We ran DFT (LDA) on Hf6Zn4InPb (space group I4/mmm, tetragonal) (remark: doubtful: it includes the strain energy of another functional's geometry) and found that its alloy formation enthalpy from the P4/mmm parent compounds Hf3Zn2In and Hf3Zn2Pb is -0.219 meV atom⁻¹.